DFT results

Calculations on Cr at the Rh(111)/β-Si₃N₄(0001) coincidence interface (one solute atom per 1.56 nm², matched at 25:3 surface cells, rotated by 30°, Si3N4 strained by 2% and 2%) with DFT-r2SCAN (remark: not checked against measurements; an idealized interface, with no sites tried inside the Si3N4; the host has moments that may be an artifact; the fracture surfaces are metastable; includes a transfer of charge that parted faces wouldn't have) yield a free-surface segregation energy of a solute from a substitutional site in bulk Rh to the Si₃N₄ fracture surface (negative if bound) of 0.32 eV.
With DFT-r2SCAN, we obtain for Ti at the coincidence-site interface joining Rh(111) to TiN(001) (one solute atom per 1.00 nm², matched at 16:11 surface cells, rotated by 4.3°, TiN strained by 2.4% and -0.8%) (remark: not checked against measurements; an idealized interface, with no sites tried inside the TiN; the host has moments that may be an artifact) a free-surface segregation energy of a solute from a substitutional site in bulk Rh to the TiN fracture surface (negative if bound) of 4.75 eV.